formula	space group	system	functional	remark	electron affinity χ [eV]	measured
BiSb5SeTe8	Cm	2D sheet, 2 layers	r²SCAN+rVV10	doubtful	4.26	-
KZrF5	Immm	(001) surface, 9.1 Å film	DFT-LDA	-	3.84	-
LiAuS2	C2/m	(110) surface, 12.6 Å film	GGA-PBEsol	-	5.17	-
MgBeSe2	P3m1	(11-20) surface, 9.7 Å film	PBEsol+D3(BJ)	-	2.96	-
CuIrS2	P21/m	(100) surface, 11.8 Å film	r2SCAN meta-GGA	-	4.41	-
Al3AsSb2	I-4m2	(100) surface, 4.3 Å film	HSE06 hybrid DFT	-	3.53	-
FeCN2 (iron cyanamide)	P63/mmc	(11-20) surface, 6.1 Å film	r2SCAN meta-GGA	not the ground state; doubtful	4.07	-
ordered In0.75Ga0.25As0.25Sb0.75	R3m	(11-20) surface, 4.5 Å film	r2SCAN meta-GGA	-	3.69	-
LaCoN3	C2/m	(010) surface, 4.0 Å film	HSE06 hybrid DFT	-	2.11	-
In2Ga2BAs5	R3m	(11-20) surface, 6.0 Å film	GGA-PBEsol	-	4.50	-
KNa2VO4	I-42m	(100) surface, 14.3 Å film	GGA-PBEsol	-	2.70	-
KLi2SbSe4	I-42m	(100) surface, 3.5 Å film	r2SCAN meta-GGA	-	3.77	-
HfZr2S6	-	Ta substituting for Hf in a sheet, 1 in 4	HSE06 hybrid DFT	-	5.12	-
β-copper monoiodide	P-3m1	2D sheet, 2 layers	r²SCAN+D3(BJ)	-	2.51	CuI (F-43m): electron affinity = 3 eV
RbK2SnSb3	Cm	(010) surface, 8.6 Å film	HISS+SOC	-	3.30	-
ordered Mg0.5Zn0.5Se	Pmc21	(010) surface, 14.2 Å film	HSE06 hybrid DFT	-	3.41	-